DFT results

BaSr3Sb2O in I4mm, (100) surface, 7.4 Å film
functional: GGA-PBEsol
vacuum work function: 3.01 eV

Pd₄Cu₃Al₂ (10-11) in P-3m1, trigonal, 9.9 Å thick film
functional: HSE
vacuum work function: 4.29 eV

AgCu₆ (010) in Immm, orthorhombic, 3.5 Å thick film
functional: vdW-DF-cx
vacuum work function: 4.42 eV

IrCo₅ (010) in Cm, monoclinic, 7.6 Å thick film
functional: GGA-PBEsol
vacuum work function: 4.64 eV

Nb₅Al (010) in Cmmm, orthorhombic, 13.6 Å thick film
functional: HSEsol
vacuum work function: 4.96 eV

LaNiO₃ (010) in C2/c, monoclinic, 10.9 Å thick film
functional: HISS
remark: doubtful: this k-mesh is coarse for a metal
vacuum work function: 6.43 eV

ordered ScTe₀.₅S₀.₅ (11-20) in P6₃/mmc, hexagonal, 3.8 Å thick film
functional: HSE
vacuum work function: 3.72 eV

Y₆In₅Ga (010) in Cmmm, orthorhombic, 15.6 Å thick film
functional: DFT-LDA
vacuum work function: 4.04 eV

CaCoNiGe₂ (100) in I-4m2, tetragonal, 4.0 Å thick film
functional: r2SCAN+rVV10
vacuum work function: 3.99 eV

CuAl2-type Cr₂B (100), 10.2 Å thick film
functional: r²SCAN
remark: doubtful
vacuum work function: 3.79 eV
observed: Cr2B (Fddd): work function 2.46 eV (extrapolated to 0 K from linear high-temperature dependence)

ordered Ba₀.₅Ca₀.₅ (110) in P4/nmm, tetragonal, 9.9 Å thick film
functional: r²SCAN
vacuum work function: 2.46 eV

NiFe, film with its surfaces parallel to the (110) planes, around 9 Å thick, {100} surface in the parent cubic setting, substitutional Ru on the outermost Fe sites
functional: vdW-DF-cx
vacuum work function: 4.83 eV

WNi4 in I4/m, (101) surface, 11.9 Å film
functional: HSE
vacuum work function: 4.68 eV

CuZn₃Ga (100) in Cmcm, orthorhombic, 6.4 Å thick film
functional: MS1
vacuum work function: 4.54 eV

Pd₃Au₃Ga₂ (10-10) in P-62m, hexagonal, 18.3 Å thick film
functional: HSE
vacuum work function: 4.77 eV

HfZr2S6, Bi substituting for Hf in a sheet, 1 in 4
functional: r²SCAN
vacuum work function: 6.89 eV